Compound  System  Method  Remark  Segregation energy from the same sort of site in bulk CoSi2 (negative if bound) (most stable site) [eV]
interstitial O at the Σ3 (112)[1-10] symmetric tilt grain boundary in fluorite CoSi2  areal solute density 0.96 atoms/nm²  RPBE  not checked against measurements  -1.29